Relaxed structures from a DFT study of Ir on Au's site at the 1/2⟨110⟩ 60° dislocation in Au (Fm-3m)

They can include metastable forms and reference structures, such as a clean host or a free molecule. Learned potentials proposed many of the starting structures, and made any amorphous part.

The defect in the dipole's cell (Au629Ir), relaxed in PBEsol with the first 423 atoms held:
630
Lattice="43.9403 0 -0.7218 1.2405 28.2963 0.7132 0 0 8.6613" pbc="T T T"
Au 25.762 1.048 -0.359
Au 20.598 1.246 -0.286
Au 27.482 3.318 -0.309
Au 32.586 3.256 -0.284
Au 22.343 3.484 -0.265
Au 42.462 10.467 -0.264
Au 44.093 12.923 -0.321
Au 37.706 3.279 -0.156
Au 29.203 5.614 -0.243
Au 34.266 5.583 -0.192
Au 24.117 5.735 -0.234
Au 30.933 7.942 -0.177
Au 25.957 8.037 -0.189
Au 40.888 8.031 -0.162
Au 41.219 1.049 -0.068
Au 39.33 5.637 -0.109
Au 35.922 7.942 -0.146
Au 27.719 10.375 -0.126
Au 42.842 3.41 -0.025
Au 24.541 12.894 -0.036
Au 21.354 15.452 0.074
Au 19.93 20.302 0.224
Au 3.418 10.666 0.269
Au 21.758 22.606 0.272
Au 23.527 24.86 0.304
Au 25.272 27.098 0.326
Au 1.867 8.208 0.388
Au 1.799 15.387 0.369
Au 20.11 27.293 0.397
Au 0.494 5.775 0.713
Au 2.457 1.239 0.805
Au 4.097 3.591 0.917
Au 23.183 1.144 1.118
Au 7.662 1.351 1.085
Au 30.035 3.273 1.136
Au 18.012 1.334 1.193
Au 12.848 1.4 1.218
Au 35.143 3.259 1.212
Au 24.919 3.391 1.15
Au 19.751 3.582 1.217
Au 31.735 5.588 1.218
Au 26.666 5.664 1.198
Au 21.545 5.822 1.233
Au 5.761 5.899 1.224
Au 43.357 8.107 1.224
Au 9.334 3.659 1.262
Au 14.542 3.7 1.284
Au 36.798 5.597 1.295
Au 16.305 5.97 1.303
Au 33.429 7.931 1.283
Au 28.44 7.978 1.257
Au 38.409 7.977 1.301
Au 23.492 8.119 1.263
Au 18.646 8.322 1.307
Au 25.274 10.454 1.323
Au 43.805 1.14 1.448
Au 40.27 3.332 1.357
Au 41.872 5.698 1.374
Au 11.007 5.981 1.366
Au 9.122 8.33 1.445
Au 13.89 8.419 1.369
Au 20.42 10.669 1.357
Au 15.572 10.831 1.417
Au 22.11 13.006 1.426
Au 10.721 10.801 1.496
Au 12.356 13.234 1.533
Au 17.24 13.196 1.471
Au 18.917 15.545 1.533
Au 4.005 22.616 1.545
Au 2.067 27.171 1.468
Au 5.866 10.718 1.619
Au 7.485 13.149 1.627
Au 9.132 15.587 1.625
Au 14.023 15.634 1.564
Au 20.619 17.889 1.6
Au 10.79 18.008 1.618
Au 15.715 18.008 1.606
Au 7.477 20.34 1.625
Au 12.456 20.394 1.639
Au 9.081 22.722 1.625
Au 5.604 24.982 1.56
Au 7.237 27.334 1.633
Au 4.296 8.295 1.67
Au 4.246 15.476 1.737
Au 5.88 17.917 1.686
Au 2.531 20.204 1.712
Au 22.399 20.224 1.661
Au 17.445 20.357 1.665
Au 14.144 22.739 1.703
Au 19.211 22.674 1.725
Au 10.732 25.063 1.705
Au 0.971 10.565 1.813
Au 2.598 13.026 1.765
Au 20.953 24.951 1.775
Au 15.841 25.058 1.786
Au 22.688 27.201 1.808
Au 12.407 27.382 1.825
Au 17.54 27.356 1.858
Au 1.488 3.501 2.22
Au 3.093 5.848 2.314
Au 5.052 1.319 2.366
Au 25.762 1.048 2.528
Au 20.598 1.246 2.601
Au 10.262 1.38 2.627
Au 27.482 3.318 2.578
Au 32.586 3.256 2.603
Au 22.343 3.484 2.622
Au 6.723 3.623 2.591
Au 29.203 5.614 2.644
Au 42.462 10.467 2.623
Au 44.093 12.923 2.566
Au 15.429 1.388 2.66
Au 37.706 3.279 2.731
Au 11.938 3.695 2.737
Au 17.148 3.66 2.698
Au 34.266 5.583 2.695
Au 24.117 5.735 2.653
Au 18.942 5.908 2.709
Au 30.933 7.942 2.711
Au 35.922 7.942 2.741
Au 25.957 8.037 2.698
Au 40.888 8.031 2.725
Au 21.054 8.219 2.725
Au 41.219 1.049 2.819
Au 39.33 5.637 2.779
Au 8.383 5.939 2.796
Au 13.651 5.997 2.784
Au 11.514 8.386 2.846
Au 16.263 8.397 2.781
Au 27.719 10.375 2.761
Au 22.843 10.556 2.78
Au 17.998 10.77 2.828
Au 42.842 3.41 2.863
Au 13.146 10.839 2.897
Au 24.541 12.894 2.851
Au 19.678 13.114 2.891
Au 14.798 13.238 2.943
Au 3.031 24.902 2.941
Au 6.713 8.3 2.967
Au 8.297 10.752 2.992
Au 9.92 13.196 3.019
Au 21.354 15.452 2.961
Au 11.576 15.624 3.033
Au 16.472 15.608 2.99
Au 18.173 17.963 3.049
Au 6.548 22.679 3.028
Au 4.653 27.264 2.984
Au 5.044 13.1 3.134
Au 6.69 15.538 3.118
Au 8.333 17.971 3.086
Au 13.252 18.023 3.052
Au 4.998 20.283 3.091
Au 19.93 20.302 3.111
Au 9.963 20.378 3.069
Au 14.952 20.387 3.098
Au 11.613 22.74 3.112
Au 8.168 25.039 3.072
Au 3.418 10.666 3.156
Au 3.428 17.845 3.199
Au 21.758 22.606 3.159
Au 16.676 22.719 3.165
Au 23.527 24.86 3.191
Au 18.393 25.019 3.232
Au 13.289 25.069 3.204
Au 25.272 27.098 3.213
Au 9.827 27.364 3.191
Au 1.867 8.208 3.275
Au 1.799 15.387 3.256
Au 20.11 27.293 3.284
Au 14.975 27.384 3.3
Au 0.494 5.775 3.6
Au 2.457 1.239 3.692
Au 4.097 3.591 3.804
Au 23.183 1.144 4.005
Au 7.662 1.351 3.972
Au 30.035 3.273 4.023
Au 24.919 3.391 4.037
Au 18.012 1.334 4.08
Au 12.848 1.4 4.105
Au 35.143 3.259 4.099
Au 19.751 3.582 4.104
Au 9.334 3.659 4.149
Au 31.735 5.588 4.105
Au 26.666 5.664 4.085
Au 21.545 5.822 4.12
Au 5.761 5.899 4.111
Au 28.44 7.978 4.144
Au 43.357 8.107 4.111
Au 40.27 3.332 4.244
Au 14.542 3.7 4.171
Au 36.798 5.597 4.182
Au 16.305 5.97 4.191
Au 33.429 7.931 4.17
Au 38.409 7.977 4.188
Au 23.492 8.119 4.15
Au 18.646 8.322 4.194
Au 25.274 10.454 4.21
Au 20.42 10.669 4.245
Au 43.805 1.14 4.335
Au 41.872 5.698 4.261
Au 11.007 5.981 4.253
Au 9.122 8.33 4.332
Au 13.89 8.419 4.257
Au 15.572 10.831 4.304
Au 22.11 13.006 4.313
Au 10.721 10.801 4.383
Au 12.356 13.234 4.42
Au 17.24 13.196 4.358
Au 18.917 15.545 4.42
Au 4.005 22.616 4.433
Au 5.604 24.982 4.447
Au 2.067 27.171 4.355
Au 5.866 10.718 4.506
Au 7.485 13.149 4.514
Au 9.132 15.587 4.512
Au 14.023 15.634 4.451
Au 20.619 17.889 4.487
Au 10.79 18.008 4.505
Au 15.715 18.008 4.493
Au 22.399 20.224 4.548
Au 7.477 20.34 4.512
Au 12.456 20.394 4.526
Au 9.081 22.722 4.512
Au 7.237 27.334 4.52
Au 4.296 8.295 4.557
Au 4.246 15.476 4.624
Au 5.88 17.917 4.573
Au 2.531 20.204 4.599
Au 17.445 20.357 4.552
Au 14.144 22.739 4.59
Au 19.211 22.674 4.612
Au 10.732 25.063 4.592
Au 0.971 10.565 4.7
Au 2.598 13.026 4.652
Au 20.953 24.951 4.662
Au 15.841 25.058 4.673
Au 22.688 27.201 4.695
Au 12.407 27.382 4.712
Au 17.54 27.356 4.746
Au 1.488 3.501 5.107
Au 3.093 5.848 5.201
Au 5.052 1.319 5.253
Au 25.762 1.048 5.415
Au 20.598 1.246 5.488
Au 10.262 1.38 5.514
Au 15.429 1.388 5.547
Au 27.482 3.318 5.465
Au 32.586 3.256 5.49
Au 22.343 3.484 5.51
Au 6.723 3.623 5.478
Au 29.203 5.614 5.531
Au 24.117 5.735 5.54
Au 42.462 10.467 5.51
Au 44.093 12.923 5.453
Au 37.706 3.279 5.618
Au 11.938 3.695 5.624
Au 17.148 3.66 5.586
Au 34.266 5.583 5.582
Au 18.942 5.908 5.596
Au 30.933 7.942 5.598
Au 35.922 7.942 5.628
Au 25.957 8.037 5.586
Au 40.888 8.031 5.612
Au 21.054 8.219 5.612
Au 27.719 10.375 5.648
Au 41.219 1.049 5.706
Au 39.33 5.637 5.666
Au 8.383 5.94 5.683
Au 13.651 5.997 5.671
Au 11.514 8.386 5.733
Au 16.263 8.397 5.668
Au 22.843 10.556 5.667
Au 17.998 10.77 5.715
Au 24.541 12.894 5.738
Au 42.842 3.41 5.75
Au 13.145 10.839 5.784
Au 19.678 13.114 5.778
Au 14.798 13.238 5.83
Au 21.354 15.452 5.848
Au 3.031 24.902 5.828
Au 6.713 8.3 5.855
Au 8.297 10.752 5.879
Au 9.92 13.196 5.906
Au 11.576 15.624 5.92
Au 16.472 15.608 5.877
Au 13.252 18.023 5.939
Au 18.173 17.963 5.936
Au 6.548 22.679 5.916
Au 4.653 27.264 5.871
Au 3.418 10.666 6.043
Au 5.044 13.1 6.021
Au 6.69 15.538 6.005
Au 8.333 17.971 5.973
Au 4.998 20.283 5.978
Au 19.93 20.302 5.998
Au 9.963 20.378 5.956
Au 14.952 20.387 5.985
Au 21.758 22.606 6.046
Au 11.613 22.74 5.999
Au 8.168 25.039 5.959
Au 1.799 15.387 6.143
Au 3.428 17.845 6.086
Au 16.676 22.719 6.052
Au 23.527 24.86 6.078
Au 18.393 25.019 6.119
Au 13.289 25.069 6.091
Au 25.272 27.098 6.1
Au 9.827 27.364 6.078
Au 1.867 8.208 6.162
Au 20.11 27.293 6.171
Au 14.975 27.384 6.187
Au 0.494 5.775 6.487
Au 2.457 1.239 6.579
Au 4.097 3.591 6.692
Au 23.183 1.144 6.893
Au 7.662 1.351 6.859
Au 30.035 3.273 6.91
Au 24.919 3.391 6.925
Au 18.012 1.334 6.968
Au 12.848 1.4 6.992
Au 35.143 3.259 6.987
Au 19.751 3.582 6.991
Au 9.334 3.659 7.037
Au 31.735 5.588 6.992
Au 26.666 5.664 6.973
Au 21.545 5.822 7.007
Au 5.761 5.899 6.998
Au 28.44 7.978 7.031
Au 23.492 8.119 7.038
Au 43.357 8.107 6.999
Au 40.27 3.332 7.131
Au 14.542 3.7 7.058
Au 36.798 5.597 7.069
Au 41.872 5.698 7.149
Au 11.007 5.981 7.14
Au 16.305 5.97 7.078
Au 33.429 7.931 7.057
Au 38.409 7.977 7.075
Au 18.646 8.322 7.081
Au 13.89 8.419 7.144
Au 25.274 10.454 7.098
Au 20.42 10.669 7.131
Au 43.805 1.14 7.223
Au 9.122 8.33 7.219
Au 15.572 10.831 7.191
Au 22.11 13.006 7.2
Au 17.24 13.196 7.245
Au 2.067 27.171 7.242
Au 10.721 10.801 7.27
Au 12.356 13.234 7.307
Au 18.917 15.545 7.307
Au 14.023 15.634 7.338
Au 4.005 22.616 7.32
Au 5.604 24.982 7.334
Au 4.296 8.295 7.444
Au 5.866 10.718 7.393
Au 7.485 13.149 7.402
Au 9.132 15.587 7.399
Au 20.619 17.889 7.374
Au 10.79 18.008 7.392
Au 15.715 18.008 7.38
Au 22.399 20.224 7.435
Au 7.477 20.34 7.399
Au 12.456 20.394 7.413
Au 17.445 20.357 7.439
Au 9.081 22.722 7.399
Au 7.237 27.334 7.407
Au 2.598 13.026 7.539
Au 4.246 15.476 7.511
Au 5.88 17.917 7.461
Au 2.531 20.204 7.486
Au 14.144 22.739 7.477
Au 19.211 22.674 7.499
Au 20.953 24.951 7.549
Au 10.732 25.063 7.479
Au 0.971 10.565 7.586
Au 15.841 25.058 7.56
Au 22.688 27.201 7.582
Au 12.407 27.382 7.599
Au 17.54 27.356 7.633
Au 1.488 3.502 7.994
Au 5.052 1.319 8.14
Au 3.093 5.848 8.088
Au 10.262 1.38 8.401
Au 15.429 1.388 8.434
Au 6.723 3.623 8.365
Au 11.938 3.695 8.511
Au 17.148 3.66 8.472
Au 18.942 5.908 8.483
Au 21.054 8.219 8.499
Au 8.383 5.939 8.569
Au 13.651 5.997 8.558
Au 11.514 8.386 8.62
Au 16.263 8.397 8.555
Au 22.843 10.556 8.554
Au 17.998 10.77 8.602
Au 6.713 8.3 8.741
Au 13.146 10.839 8.671
Au 19.678 13.114 8.665
Au 14.798 13.238 8.717
Au 3.031 24.902 8.715
Au 8.297 10.752 8.766
Au 9.92 13.196 8.793
Au 11.576 15.624 8.807
Au 16.472 15.608 8.764
Au 13.252 18.023 8.826
Au 18.173 17.963 8.823
Au 9.963 20.378 8.843
Au 6.548 22.679 8.802
Au 8.168 25.039 8.846
Au 4.653 27.264 8.757
Au 5.044 13.1 8.908
Au 6.69 15.538 8.892
Au 8.333 17.971 8.86
Au 4.998 20.283 8.865
Au 14.952 20.387 8.872
Au 11.613 22.74 8.886
Au 16.676 22.719 8.939
Au 3.428 17.845 8.973
Au 18.393 25.019 9.006
Au 13.289 25.069 8.977
Au 9.827 27.364 8.965
Au 14.975 27.384 9.074
Au 30.902 0.94 -0.38
Au 36.043 0.953 -0.277
Au 37.556 10.348 -0.157
Au 39.201 12.778 -0.184
Au 40.849 15.215 -0.199
Au 42.472 17.649 -0.217
Au 32.638 10.305 -0.127
Au 29.424 12.735 -0.064
Au 34.317 12.703 -0.102
Au 35.974 15.132 -0.085
Au 37.614 17.556 -0.06
Au 31.103 15.112 -0.014
Au 26.218 15.233 0.036
Au 32.761 17.511 0.033
Au 39.175 20.021 -0.027
Au 27.902 17.577 0.099
Au 23.054 17.793 0.145
Au 29.663 19.943 0.139
Ir 34.395 19.892 0.077
Au 32.227 22.324 0.136
Au 37.51 22.389 0.123
Au 24.852 20.127 0.199
Au 26.919 22.432 0.215
Au 33.934 24.618 0.179
Au 28.715 24.68 0.225
Au 39.141 24.7 0.322
Au 30.444 26.945 0.26
Au 35.608 26.934 0.288
Au 40.813 26.997 0.546
Au 42.773 22.47 0.588
Au 44.383 24.812 0.695
Au 33.466 0.938 1.092
Au 28.335 0.978 1.064
Au 40.01 10.398 1.246
Au 41.646 12.837 1.197
Au 43.294 15.287 1.171
Au 38.632 0.981 1.281
Au 30.175 10.325 1.316
Au 35.1 10.316 1.31
Au 36.759 12.737 1.308
Au 38.409 15.167 1.31
Au 40.031 17.601 1.321
Au 41.59 20.026 1.277
Au 31.869 12.698 1.362
Au 26.978 12.797 1.392
Au 33.537 15.099 1.398
Au 35.174 17.541 1.426
Au 28.655 15.146 1.456
Au 23.786 15.343 1.5
Au 30.328 17.508 1.511
Au 32.052 19.907 1.534
Au 36.761 19.993 1.464
Au 34.826 22.289 1.52
Au 25.48 17.681 1.569
Au 27.273 20.024 1.617
Au 29.546 22.366 1.617
Au 31.324 24.624 1.63
Au 40.108 22.422 1.691
Au 24.324 22.519 1.693
Au 36.515 24.641 1.651
Au 26.115 24.762 1.709
Au 33.026 26.915 1.701
Au 27.859 27.007 1.73
Au 0.979 17.747 1.848
Au 38.197 26.962 1.827
Au 41.768 24.728 1.992
Au 43.412 27.074 2.111
Au 30.901 0.94 2.506
Au 36.043 0.953 2.609
Au 44.02 20.104 2.556
Au 37.556 10.351 2.732
Au 39.201 12.779 2.703
Au 40.848 15.215 2.689
Au 42.473 17.65 2.672
Au 32.638 10.305 2.76
Au 29.421 12.729 2.822
Au 34.317 12.703 2.784
Au 35.97 15.145 2.796
Au 37.594 17.576 2.826
Au 31.094 15.092 2.873
Au 26.217 15.233 2.923
Au 32.745 17.474 2.926
Au 34.403 19.914 2.941
Au 39.165 20.026 2.858
Au 1.437 22.539 2.924
Au 27.902 17.577 2.985
Au 23.055 17.792 3.033
Au 29.675 19.943 3.021
Au 32.175 22.326 3.03
Au 37.465 22.374 3.007
Au 24.851 20.127 3.086
Au 26.914 22.433 3.103
Au 33.93 24.601 3.06
Au 28.714 24.68 3.111
Au 30.444 26.942 3.146
Au 39.134 24.691 3.208
Au 35.603 26.932 3.174
Au 40.812 26.996 3.434
Au 42.768 22.468 3.475
Au 44.38 24.811 3.582
Au 33.465 0.938 3.979
Au 28.336 0.978 3.95
Au 40.01 10.399 4.133
Au 41.647 12.837 4.084
Au 43.294 15.286 4.058
Au 38.631 0.98 4.168
Au 30.175 10.324 4.204
Au 35.1 10.315 4.196
Au 36.756 12.747 4.194
Au 38.404 15.175 4.194
Au 40.021 17.605 4.204
Au 41.586 20.025 4.165
Au 31.869 12.693 4.25
Au 26.977 12.797 4.279
Au 28.653 15.145 4.344
Au 33.538 15.085 4.286
Au 35.171 17.523 4.326
Au 23.786 15.343 4.388
Au 30.32 17.505 4.399
Au 32.045 19.895 4.435
Au 36.767 19.988 4.376
Au 34.837 22.318 4.436
Au 25.481 17.682 4.456
Au 27.276 20.024 4.501
Au 29.532 22.363 4.505
Au 31.323 24.631 4.521
Au 36.52 24.647 4.537
Au 40.097 22.419 4.576
Au 24.32 22.519 4.58
Au 26.114 24.763 4.597
Au 33.029 26.914 4.586
Au 27.859 27.008 4.618
Au 0.98 17.746 4.735
Au 38.197 26.961 4.713
Au 41.764 24.725 4.879
Au 43.41 27.073 4.997
Au 30.901 0.94 5.394
Au 44.02 20.103 5.442
Au 36.042 0.953 5.497
Au 32.638 10.304 5.647
Au 37.556 10.35 5.617
Au 39.2 12.782 5.589
Au 40.847 15.216 5.574
Au 42.47 17.65 5.555
Au 29.421 12.728 5.71
Au 34.317 12.7 5.672
Au 35.969 15.143 5.697
Au 37.593 17.573 5.721
Au 31.094 15.092 5.761
Au 26.218 15.233 5.811
Au 32.747 17.474 5.803
Au 39.163 20.026 5.755
Au 1.438 22.538 5.81
Au 27.903 17.578 5.874
Au 23.055 17.793 5.919
Au 29.673 19.943 5.916
Au 34.397 19.921 5.874
Au 32.168 22.327 5.899
Au 37.46 22.374 5.901
Au 24.851 20.127 5.974
Au 26.915 22.432 5.989
Au 33.931 24.601 5.954
Au 28.715 24.679 5.999
Au 30.444 26.942 6.034
Au 39.132 24.689 6.096
Au 35.603 26.931 6.061
Au 40.811 26.995 6.32
Au 42.776 22.469 6.361
Au 44.383 24.812 6.468
Au 28.335 0.978 6.837
Au 33.466 0.938 6.865
Au 43.293 15.286 6.945
Au 40.01 10.399 7.019
Au 41.646 12.837 6.971
Au 41.589 20.024 7.049
Au 38.633 0.981 7.055
Au 30.175 10.325 7.092
Au 35.1 10.315 7.083
Au 31.869 12.696 7.139
Au 36.759 12.737 7.08
Au 38.409 15.168 7.08
Au 40.03 17.601 7.088
Au 26.978 12.798 7.167
Au 28.655 15.147 7.231
Au 33.537 15.094 7.175
Au 35.171 17.542 7.228
Au 23.786 15.343 7.275
Au 30.329 17.51 7.286
Au 25.48 17.681 7.343
Au 32.049 19.916 7.338
Au 36.756 19.995 7.286
Au 27.273 20.024 7.388
Au 34.81 22.291 7.351
Au 29.546 22.366 7.396
Au 31.324 24.624 7.412
Au 36.514 24.64 7.422
Au 40.114 22.421 7.459
Au 24.324 22.519 7.467
Au 26.116 24.762 7.484
Au 33.025 26.915 7.472
Au 27.859 27.007 7.504
Au 0.978 17.746 7.621
Au 38.198 26.962 7.599
Au 41.771 24.728 7.765
Au 43.412 27.074 7.884
Au 44.02 20.104 8.329
Au 1.439 22.538 8.699
